We ran r2SCAN ΔSCF on HSE06 geometries on an O atom (bonded to 4 Hf at 2.11 to 2.59 Å; 4.5 Å from the defect's centre; 3.4 Å into the amorphous HfO2 from the interface) at an O vacancy (charge +1; spin moment 1 μB; 4.1 Å into the amorphous HfO2 from the interface) in a stack of a-HfO₂/a-Al₂O₃ stack (remark: atoms' shifts narrowly missed their lab check; one small model of the interface; the mean of any spin-split line; includes a wider rearrangement of the stack) and found that its O 1s binding energy shift relative to the average inside the defect-free amorphous HfO₂ is -0.10 eV.
We ran PBEsol ΔSCF on HSE06 geometries on an O atom (bonded to 2 Hf at 2.05 to 2.13 Å and 1 Zr at 2.13 Å; 2.7 Å from the defect's centre; 5.6 Å into the orthorhombic Hf0.5Zr0.5O2 from the interface) at an O vacancy (charge 0; 3.0 Å into the orthorhombic Hf0.5Zr0.5O2 from the interface) in a stack of o-Hf₀.₅Zr₀.₅O₂(100) on a-SiO₂ (remark: atoms' shifts narrowly missed their lab check; one small model of the interface; the alloy is an ordered stand-in) and found that its O 1s chemical shift relative to the same atom in the absence of the defect is 0.04 eV, its O 1s binding-energy shift excluding final-state screening, vs. the same atom with no defect is 0.19 eV and its screening part of the defect-induced O 1s core-level shift (same atom, with vs. without the defect) is -0.15 eV.